compound & system & functional & remark & electron transfer upward from layer 1 to layer 2 [×10¹² cm⁻²] & electron transfer upward from layer 2 to layer 3 [×10¹² cm⁻²] \\
\hline
a stack of WS2, MoS2 and WS2 (bottom to top) in AbA BaB AbA stacking & sites lettered from the bottom, anions in capitals, strained to a common lattice & r²SCAN+rVV10 & not checked against measurements & 0.87 & -0.87 \\
a stack of MoSe2, MoSe2 and WSe2 (bottom to top) in AbA BaB AcA stacking & sites lettered from the bottom, anions in capitals, strained to a common lattice & r²SCAN+rVV10 & not checked against measurements & -0.10 & 0.46 \\